| Formula | Space group | System | Theory | Calculated energy gap [eV] |
|---|---|---|---|---|
| ZnBe3O4 | I-42m, No. 121 | (100)-oriented surface, 6.0 Å thick | PBEsol | 0.29 |
| AlAu2Ca | R-3m, No. 166 | (11-20)-oriented surface, 6.7 Å thick | HSEsol | 0.00 |
| Pt2RhTi3 | P4/mmm, No. 123 | - | mBEEF | 0.00 |
| L12 Ir3Ti | Pm-3m, No. 221 | (311)-oriented surface, 6.9 Å thick | HISS | 0.00 |
| ordered BTe0.5Se0.5S | P-1, No. 2 | - | DD-r2SCANH | 3.01 |
| Ag2BeSiSe4 | I-4, No. 82 | - | GW (G₀W₀@r2SCAN) | 2.53 |
| ordered In0.5Ga0.5P0.75As0.25 | P3m1, No. 156 | (11-20)-oriented surface, 4.0 Å thick | HISS | 2.84 |
| CdPb4S3Se2 | R3m, No. 160 | - | HSE06 | 0.98 |
| LaAuZnAs2 | P3m1 | (11-20) surface, 6.5 Å film | PBEsol | 0.46 |
| Ga2Cu3Sc | P63/mmc, No. 194 | - | HSE06 | 0.00 |
| BiGaZn | F-43m, No. 216 | (110)-oriented surface, 4.6 Å thick | HISS+SOC | 0.00 |
| ordered CsK0.5Rb0.5Te2Se | Cm, No. 8 | - | r2SCANh | 1.28 |
| In3AuZr4 | P4/mmm, No. 123 | (110)-oriented surface, 6.6 Å thick | r²SCAN | 0.00 |
| IrCa2Sr | Cmcm, No. 63 | (001)-oriented surface, 13.8 Å thick | mBEEF | 0.00 |
| GaBNP | C2/m, No. 12 | 2D sheet, number of layers: 1 | HSE06+D3 | 2.25 |
| FeNaO6I | P312, No. 149 | - | HSE06 | 2.89 |